formula & space group & case & method & γ$_{surf}$ [J m-2] \\
\hline
ThLi$_{2}$K$_{2}$S$_{4}$ & C2/m, No. 12 & (010) surface, thickness t = 6.2 Å & PBEsol & 0.75 \\